First-principles data

[r2SCAN ΔSCF on r2SCAN+rVV10 geometries] gaseous tris(dimethylamido)aluminium dimer ([Al(NMe2)3]2), N atom (bonded to 2 C and Al; one of 4 alike), isolated molecule (remark: its lab check passed, but lacked some of these elements): EB(N 1s) (E_vac = 0, calibrated to one experimental line) = 402.97 eV, N 1s binding energy shift relative to N bonded to 3 H in gas-phase NH₃ = -2.55 eV, initial-state component of the N 1s binding energy shift with respect to N coordinated by 3 H atoms in gaseous NH₃ = -0.73 eV, N 1s final-state shift (screening part only) vs. N bonded to 3 H in NH₃(g) = -1.82 eV